Computed values

With DFT (r2SCAN), we obtain for a Ga atom (bonded to 4 O; 3.81 Å from the defect) at an O vacancy (charge 0; the missing O was bonded to 2 Ga and 1 Zn; nearest metals Ga at 2.3 Å, Zn at 2.7 Å, Ga at 3.1 Å, Ga at 3.2 Å and Zn at 3.5 Å) in amorphous InGaZnO4 (remark: not checked against measurements; a learned potential made the glass; includes a lasting rearrangement of the glass; with the core hole its sign may differ) an initial-state contribution to the Ga 1s binding energy shift from the average over Ga atoms in the defect-free film of 0.52 eV and an initial-state Ga 1s core-level shift (CLS) from the same atom's binding energy in the pristine structure of 0.13 eV.